[DD-r2SCAN] monoclinic gallium oxide, As_O defect, at the O site with 3 Ga neighbors (average distance 1.87 Å), spin moment 1 μB in the +2 charge state and 0 μB in the +1 charge state, with the +2 charge state in a metastable structure (remark: one charge is never the lowest (negative U); the host also self-traps holes; such values missed their lab check): Eem for hole capture at q = +1 (vertical, if radiative) = 0.78 eV, E_opt (vertical), hole photoionization to the valence band from charge +2 = 3.19 eV
[DD-r2SCAN] alpha-quartz silica, Sc_Si defect, net magnetization 1 μB (q = 0), 0 μB (q = -1) (remark: such values missed their lab check): vertical optical emission energy, conduction band to defect, charge 0 before capture = 5.59 eV, vertical optical transition energy for electron ionization at q = -1 = 8.91 eV, Eem for hole capture at q = -1 (vertical, if radiative) = 1.67 eV, E_opt (vertical), hole photoionization to the valence band from charge 0 = 4.99 eV